DFT-r2SCAN predicts that an O atom (bonded to 3 Ga; to 3 Ga and 1 Zn without the defect; 3.05 Å from the defect) at an O vacancy holding one H (charge -1; as H on metal; the missing O was bonded to 2 Ga and 1 Zn; nearest metals Ga at 1.7 Å, Zn at 2.0 Å, Ga at 2.5 Å, Zn at 3.0 Å and Ga at 3.1 Å) in gallium zinc oxide (amorphous, 2 Ga per 1 Zn) (remark: such values missed their lab check; a learned potential made the glass; metals trap two of the electrons) has a nuclear quadrupole coupling constant C_Q of ¹⁷O of 4.69 MHz and an EFG asymmetry parameter η of 0.87.
DFT-r2SCAN gives an O atom (bonded to 4 Zn at 1.95 to 2.02 Å) in amorphous In-Zn oxide (In:Zn = 1:2) (defect-free, quenched sample 4) (remark: such values missed their lab check; a learned potential made the glass) a nuclear quadrupole coupling constant C_Q of ¹⁷O of -2.44 MHz and an EFG asymmetry parameter η of 0.76.
DFT-r2SCAN gives an O atom (bonded to 1 In and 3 Zn at 1.98 to 2.44 Å) in indium zinc oxide (amorphous, 1 In per 5 Zn) (defect-free, quenched sample 6) (remark: such values missed their lab check; a learned potential made the glass; the sign means little, as η is near 1) a nuclear quadrupole coupling constant C_Q of ¹⁷O of 2.38 MHz and an EFG asymmetry parameter η of 0.98.
HSE06 on r2SCAN geometries gives an O atom (bonded to 3 Ga; 2.67 Å from the defect) (the higher in coupling of 2 such) at an O vacancy holding two H (charge +2; as one H on metal and a hydroxyl; the missing O was bonded to 3 Ga; nearest metals Ga at 1.8 Å, Ga at 1.8 Å, Ga at 2.5 Å, Ga at 3.3 Å and Ga at 3.4 Å) in amorphous Ga-Zn oxide (Ga:Zn = 5:1) (remark: such values missed their lab check; a learned potential made the glass) a nuclear quadrupole coupling constant C_Q of ¹⁷O of 5.86 MHz.
HSE06 on r2SCAN geometries predicts that an O atom (bonded to 4 Zn; 3.16 Å from the defect) at an O vacancy holding one H (charge -1; as H on metal; the missing O was bonded to 1 Ga and 3 Zn; nearest metals Ga at 1.6 Å, Zn at 1.8 Å, Zn at 2.1 Å, Zn at 2.7 Å and Ga at 3.2 Å) in gallium zinc oxide (amorphous, 1 Ga per 5 Zn) (remark: such values missed their lab check; a learned potential made the glass; metals trap two of the electrons, and in HSE06 such forms are almost never as stable as charge +1) has a nuclear quadrupole coupling constant C_Q of ¹⁷O of 4.77 MHz.
LAK on r2SCAN geometries predicts that an O atom (bonded to 3 Ga; to 4 Ga without the defect; 1.97 Å from the defect) at an O vacancy (charge 0; the missing O was bonded to 3 Ga; nearest metals Ga at 2.1 Å, Ga at 2.1 Å, Ga at 2.3 Å, Ga at 3.0 Å and Ga at 3.2 Å) in amorphous Ga2O3 (remark: such values missed their lab check; a learned potential made the glass) has a nuclear quadrupole coupling constant C_Q of ¹⁷O of 4.69 MHz.
HSE06 on r2SCAN geometries predicts that an O atom (bonded to 2 In and 2 Zn; 3.68 Å from the defect) at interstitial H (charge -1; as a hydroxyl; nearest metals Ga at 2.3 Å, Ga at 2.4 Å, In at 2.5 Å, Ga at 2.6 Å and In at 2.9 Å) in non-crystalline In–Ga–Zn oxide with [In]:[Ga]:[Zn] = 1:2:1 (remark: such values missed their lab check; a learned potential made the glass; metals trap two of the electrons, and in HSE06 such forms are almost never as stable as charge +1; includes a lasting rearrangement of the glass) has a nuclear quadrupole coupling constant C_Q of ¹⁷O of 1.62 MHz.
HSE06 on r2SCAN geometries gives an O atom (bonded to 1 Ga and 3 Zn; 3.84 Å from the defect) at interstitial H (charge -1; as a hydroxyl; nearest metals Ga at 2.3 Å, Zn at 2.4 Å, Zn at 2.6 Å, Zn at 2.7 Å and Zn at 2.9 Å) in amorphous Ga-Zn oxide (Ga:Zn = 1:1) (remark: such values missed their lab check; a learned potential made the glass; metals trap two of the electrons) a nuclear quadrupole coupling constant C_Q of ¹⁷O of -3.41 MHz.
LAK on r2SCAN geometries gives an O atom (bonded to 3 In and 1 Zn; 2.68 Å from the defect) at an O vacancy with one H 2.5 Å away (charge -1; as H on metal; the missing O was bonded to 3 In and 1 Ga; the metals nearest to the vacant site are Ga at 1.6 Å, In at 2.1 Å, In at 2.2 Å, In at 2.4 Å and In at 3.6 Å) in non-crystalline In–Ga–Zn oxide with [In]:[Ga]:[Zn] = 10:1:1 (remark: such values missed their lab check; a learned potential made the glass; the structure isn't a minimum in HSE06; metals trap two of the electrons, and in HSE06 such forms are almost never as stable as charge +1) a nuclear quadrupole coupling constant C_Q of ¹⁷O of 1.14 MHz.
HSE06 on r2SCAN geometries gives an O atom (neighbours Ga at 1.88 Å (which has 5 O), Zn at 2.04 Å (4 O), In at 2.18 Å (4 O), In at 2.25 Å (6 O); 2.43 Å from the defect) at an O vacancy (charge +2; the missing O was bonded to 2 In and 1 Zn; nearest metals In at 1.7 Å, In at 2.4 Å, Zn at 2.8 Å, Ga at 3.1 Å and Zn at 3.5 Å) in non-crystalline In–Ga–Zn oxide with [In]:[Ga]:[Zn] = 2:1:2 (remark: such values missed their lab check; a learned potential made the glass) a nuclear quadrupole coupling constant C_Q of ¹⁷O of 2.90 MHz and an EFG asymmetry parameter η of 0.43.
DFT-r2SCAN predicts that an O atom (bonded to 2 In and 2 Zn at 1.98 to 2.33 Å) in non-crystalline In–Ga–Zn oxide with [In]:[Ga]:[Zn] = 5:1:6 (defect-free, quenched sample 5) (remark: such values missed their lab check; a learned potential made the glass) has a nuclear quadrupole coupling constant C_Q of ¹⁷O of 1.78 MHz and an EFG asymmetry parameter η of 0.69.
HSE06 on r2SCAN geometries gives an O atom (bonded to 3 In and 1 Zn at 1.99 to 2.34 Å) in indium zinc oxide (amorphous, 1 In per 1 Zn) (defect-free, quenched sample 5) (remark: such values missed their lab check; a learned potential made the glass) a nuclear quadrupole coupling constant C_Q of ¹⁷O of -2.59 MHz.